{"formula": "monoclinic hafnium dioxide", "sg": "P2_1/c", "case": "C on the O site next to F on the O site, charge +2, spin 1/2, on the O site with 3 Hf at a mean 2.08 Å and the O site with 3 Hf at a mean 2.08 Å, about C1 symmetry, nucleus: Hf with 5 O at 2.09 to 2.16 Å, 1 C at 2.20 Å and 1 F at 2.25 Å, 2.2 Å from the atom with the most spin", "xc": "r²SCAN on HSE06 geometries", "remark": "the isotropic part lacks core polarization", "¹⁷⁷Hf Fermi contact hyperfine interaction [MHz]": -1.75, "¹⁷⁷Hf anisotropic hyperfine parameter b (A∥ = a + 2b) [MHz]": 4.07}
{"formula": "aqueous species C4H4O4", "case": "singlet, protonated at carboxyl O ×2; ligand, in any protonation state: maleate", "xc": "B3LYP-D4/C-PCM with no outer waters", "O–H bond length for the most positively charged H [Å]": 0.978, "zero-point vibrational energy (ZPVE) [kJ/mol]": 214.4}
{"formula": "an adlayer of CH3O on Mo/N-terminated β-Mo2N(001)", "case": "1.08 nm² cell", "xc": "r²SCAN+rVV10//rev-vdW-DF2", "remark": "not checked against measurements; the surface itself rearranges; a forced packing, past saturation", "average formation energy per adsorbate at a coverage of 12.0 nm⁻², relative to gas-phase CH4, H2O and H2 [eV]": 0.69, "average formation energy per adsorbate at a coverage of 13.0 nm⁻², relative to gas-phase CH4, H2O and H2 [eV]": 1.04}
{"formula": "2H-MoS2", "sg": "P63/mmc", "case": "Pd on Mo's site", "xc": "r²SCAN+rVV10 with HSE06 band edges", "remark": "less sure for a partly filled d or f shell; a lower state may be missing", "E(0/1-) - E_VBM [eV]": 0.69, "E_CBM - E(0/1-) [eV]": 0.79}
{"formula": "dissociative electron attachment to gas-phase HfBr yielding Br⁻ and Hf", "xc": "r²SCAN-D4//ωB97X-D3(BJ)", "remark": "not checked against measurements; an atom's spin-orbit lowering may be too small", "thermochemical threshold at 0 K [eV]": 1.09}
{"formula": "cyclopentadienyl adsorbates on iridium (111)", "case": "in-plane cell area 1.61 nm²", "xc": "rev-vdW-DF2", "remark": "not checked against measurements", "E_form per adsorbate (mean, 0.6 nm⁻², reference states CH4(g), H2(g)) [eV]": 3.61, "E_form per adsorbate (mean, 1.2 nm⁻², reference states CH4(g), H2(g)) [eV]": 3.71, "E_form per adsorbate (mean, 1.9 nm⁻², reference states CH4(g), H2(g)) [eV]": 3.81, "E_form per adsorbate (mean, 2.5 nm⁻², reference states CH4(g), H2(g)) [eV]": 3.88, "E_form per adsorbate (mean, 3.1 nm⁻², reference states CH4(g), H2(g)) [eV]": 4.29, "E_form per adsorbate (mean, 3.7 nm⁻², reference states CH4(g), H2(g)) [eV]": 4.75}
{"formula": "CH3C(CH2)CHC(CH2)CH2 on the (10-15) surface of ruthenium", "xc": "r²SCAN+rVV10//rev-vdW-DF2", "remark": "the same calculation in rev-vdW-DF2 missed its lab check", "E_f (vs. CH4(g), H2(g)) [eV]": 4.12}
{"formula": "Si28B6P4O75 glass (a borophosphosilicate with Si, B and P in the atomic proportions 14:3:2)", "case": "reaction P=O + NH3 → P(NH2)-OH of one molecule with one P=O bond, at a 1.45 Å bond chosen as representative, where the P under attack has four O neighbors at 1.45, 1.56, 1.56 and 1.58 Å and the O of the double bond is bonded to 1 P", "xc": "transition-state theory on r²SCAN+rVV10", "remark": "not checked against measurements; the glass is a bond-switching model; other bonds change too; includes the molecule's move from another atom, where it may react more easily; no tunnelling or back reaction", "log10 of the pre-exponential factor in s⁻¹ at 25 °C, including the zero-point contribution": 15.9, "log10 of the reaction rate constant k in s⁻¹ at 400 °C, starting from the molecular precursor state beside the bond": 3.8, "log10 of the pre-exponential factor in s⁻¹ at 400 °C, including the zero-point contribution": 14.5, "log10 of the reaction rate constant k in s⁻¹ at 900 °C, starting from the molecular precursor state beside the bond": 8.0, "log10 of the pre-exponential factor in s⁻¹ at 900 °C, including the zero-point contribution": 14.2}
{"formula": "aluminum", "sg": "Fm-3m", "case": "decohesion at a (111) layer of calcium atoms substituting for aluminum, calcium sheet concentration 3.63/nm², equivalent to 1 in every 4 primitive planar cells, neutral supercell, split at an interlayer distance of 2.30 Å", "xc": "r²SCAN", "decohesion stress at 0.25 Å opening without atomic relaxation [GPa]": 9.30, "decohesion stress at 0.45 Å opening without atomic relaxation [GPa]": 11.5, "decohesion stress at 0.49 Å opening without atomic relaxation [GPa]": 11.6, "decohesion stress at 0.65 Å opening without atomic relaxation [GPa]": 11.0, "decohesion stress at 0.9 Å opening without atomic relaxation [GPa]": 9.25, "decohesion stress at 1.4 Å opening without atomic relaxation [GPa]": 5.53}
{"formula": "pseudomorphic Mo overlayer on Pd(110)", "xc": "PBEsol", "remark": "the same calculation in r2SCAN+rVV10 missed its lab check on wetting", "differential formation energy per atom of monolayer 1, unstrained bulk metal reference (wetting if negative) [eV]": 0.76, "energy cost per atom of growing monolayer 2 from strain-free bulk metal [eV]": 0.05, "energy cost per atom of growing monolayer 3 from strain-free bulk metal [eV]": 0.37, "areal energy cost of depositing the first monolayer from the bulk metal (negative if favorable) [J/m^2]": 1.15, "cohesive energy per atom of the first monolayer on the substrate, including film–substrate bonding, vs. free atoms (positive = bound) [eV]": 6.36, "first-monolayer subsurface energy relative to the surface overlayer, per atom (negative if burial is favoured) [eV]": -0.99}
{"formula": "wurtzite AlN", "sg": "P63mc", "case": "B on Al's site next to interstitial N, in its lowest form at each charge", "xc": "r²SCAN", "remark": "the spin is unsure; not checked against measurements", "E(1+/0) - E_VBM [eV]": 1.12, "pressure coefficient of ε(+1/0) − EV [meV/GPa]": -7, "pressure dependence of the (+1/0) level depth below EC, d(EC − ET)/dP [meV/GPa]": 49}
{"formula": "low-density a-InGaZnO4 (ρ = 4.75 g/cm³)", "case": "Ga atom (bonded to 4 O; 3.32 Å from the defect) at interstitial H (charge -1; as H on metal; nearest metals Ga at 1.6 Å, Ga at 3.3 Å, Zn at 3.5 Å, Zn at 3.5 Å and Ga at 3.6 Å)", "xc": "HSE06 on r²SCAN geometries", "remark": "such values missed their lab check; a learned potential made the glass; usually not the lowest form at this charge; includes a lasting rearrangement of the glass", "NQCC C_Q for Ga-71 [MHz]": 15.7}
{"formula": "ferroelectric orthorhombic (Pca2_1) Hf0.25Zr0.75O2 with 1.56% uncompensated oxygen vacancies (per O site)", "case": "cell and ions relaxed to zero stress, single Zr24Hf8O63 SQS cell", "xc": "HSE06 on r²SCAN+rVV10 geometries", "remark": "not checked against measurements", "calculated electronic band gap (counting any defect levels) [eV]": 2.36}
{"formula": "Ruddlesden-Popper phase Sr3Ti2O7 with 2 Ca substituted for Sr in a cell of 2 formula units", "case": "lowest arrangement found, stress-free, space group Cc", "xc": "r²SCAN+rVV10", "remark": "not checked against measurements", "Sr effective coordination number": 9.7, "maximum displacement of strontium atoms from their ideal sites [Å]": 0.08, "average distance from Ti to its bonded neighbors [Å]": 1.951, "shortest Ti bond length [Å]": 1.903, "Ti effective coordination number": 5.9, "maximum displacement of titanium atoms from their ideal sites [Å]": 0.12}
{"formula": "MoO2Br2 adsorbed on Mo(110) precovered with 7.1 CH3 per nm²", "case": "1.12 nm² cell", "xc": "optB88-vdW//rev-vdW-DF2", "remark": "the same calculation in rev-vdW-DF2 missed its lab check on clean surfaces; it may split as it lands", "change in E_ads with respect to the pristine surface (positive = less strongly bound) [eV]": 2.33}
{"formula": "gas-phase reaction Pt(CO)3(PF3) → Pt(CO)3 + PF3", "xc": "PBE0-D3(BJ)", "Pt-P bond distance to the departing ligand in the reactant complex [Å]": 2.232, "summed Wiberg-Mayer bond order to the departing ligand": 0.57, "relaxed force constant of the bond that breaks [N/m]": 180, "q_Bader(LG), reactant (LG = leaving group) [e]": 0.11, "vertical electronic dissociation energy (unrelaxed fragments) [kJ/mol]": 166}
{"formula": "clean TiN(100)", "case": "Hf atom (in C6H18HfN3; bonded to 3 N, and to N of the surface) of the adsorbed product of the step Hf(NMe2)4 → Hf(NMe2)3* + NMe2*, θ = 0.86 nm⁻²", "xc": "r²SCAN on r²SCAN+rVV10 geometries", "remark": "the program warned about the relaxation's electronic state; the product may have lower forms", "Bader effective charge of hafnium in the ground state [e]": 2.14, "q_Bader(Hf) with the core hole (hole charge included) [e]": 1.86, "number of electrons gained by the adsorbate on core-hole formation from Bader analysis, which overestimates the charge transfer": 1.11}
{"formula": "cobalt monosilicide", "sg": "P2_13", "case": "P on the Co site", "xc": "r²SCAN + defect scattering theory", "remark": "not checked against measurements; only the initial slope, as a whole at.% may add far less; may not be converged with the cell's size", "dρ_0/dc (c → 0) [μΩ cm per at.%]": 2390}
{"formula": "amorphous In-Zn mixed oxide with a molar In-to-Zn ratio of 1:5", "case": "In atom (neighbours O at 2.09, 2.10, 2.14, 2.20 and 2.57 Å; nearest metal Zn at 2.95 Å; 2.24 Å from the defect) at an O vacancy (charge +1; the missing O was bonded to 3 In; nearest metals In at 2.0 Å, In at 2.0 Å, In at 2.2 Å, Zn at 3.2 Å and Zn at 3.2 Å)", "xc": "HSE06 on r²SCAN geometries", "remark": "a learned potential made the glass; it may ionize in a larger cell; this form is never the stable one in HSE06", "spin-up minus spin-down s-electron count in the atomic PAW sphere [electrons]": 0.018, "np↑ − np↓ within the atomic PAW sphere [electrons]": 0.022, "nd↑ − nd↓ in the atom's PAW sphere [electrons]": 0.010}
{"formula": "tetragonal Hf0.5Zr0.5O2:Ga,Ta (P42/nmc, 3.12% Ga and 3.12% Ta relative to all cations)", "case": "cell and ions relaxed to zero stress, single Hf15Zr15GaTaO64 SQS cell", "xc": "HSE06", "remark": "not checked against measurements", "pseudocubic lattice parameter, shortest axis [Å]": 5.061, "length of the middle pseudocubic axis [Å]": 5.063, "max(apc, bpc, cpc) [Å]": 5.204}
{"formula": "otherwise H-saturated Si(001)(2×1)", "case": "reaction SiH3CH3(g) → SiH2CH3* + H* (dissociative adsorption) at the two atoms of one dimer (bare Ge and bare Ge), A = 2.36 nm² per surface cell", "xc": "transition-state theory on rev-vdW-DF2//r²SCAN+rVV10", "remark": "r2SCAN+rVV10 missed its lab check on barriers", "log10 r (r in s⁻¹ per free site), from the gas phase at 1 Torr and 400 °C": -0.1, "log10 r (r in s⁻¹ per free site), from the gas phase at 1 Torr and 600 °C": 0.4, "log10 r (r in s⁻¹ per free site), from the gas phase at 1 Torr and 800 °C": 0.8, "log10 r (r in s⁻¹ per free site), from the gas phase at 1 Torr and 1000 °C": 1.1, "common logarithm of the rate constant in s⁻¹ for the adsorbed reactant to cross the barrier at 400 °C": 7.6, "common logarithm of the rate constant in s⁻¹ for the adsorbed reactant to cross the barrier at 600 °C": 8.6}
{"formula": "Si-rich a-SiN:H with 13 at.% H (Si52N56H16 model)", "case": "reaction Si-H + HF → Si-F + H2 of one molecule with one Si-H bond, at one 1.47 Å bond picked as typical, with the attacked Si bonded to 1 H and 3 N, and the leaving H to 1 Si, before the molecule comes", "xc": "r²SCAN+rVV10", "remark": "the glass is a bond-switching model", "Bader charge on Si at the site of attack [e]": 3.01, "Bader charge on the leaving H atom [e]": -0.67}
{"formula": "neutral Mg atom interacting with a neutral Kr atom in vacuum", "case": "sign convention: + for a positive Kr end, state: lowest found", "xc": "scalar-relativistic r²SCAN", "μ(R = 1.1 Å) [D]": 3.76, "μ(R = 1.2 Å) [D]": 3.98, "μ(R = 1.3 Å) [D]": 4.24, "μ(R = 1.4 Å) [D]": 4.50, "μ(R = 1.5 Å) [D]": 4.71, "μ(R = 1.6 Å) [D]": 4.86}
{"formula": "bare Cu(111) surface", "case": "gain peak (mostly the C-H stretch of CH bonded to two C) in the infrared difference spectrum (after less before, reacting groups only, field normal to the surface, 20 cm-1 line width) of the step aniline → NHPh* + H* (aniline dissociates at a bond to H), in-plane cell area of 0.9 nm²", "xc": "r²SCAN+rVV10", "remark": "such values missed their lab check in r2SCAN+rVV10; the product may have lower forms", "ω_harm [cm-1]": 3183}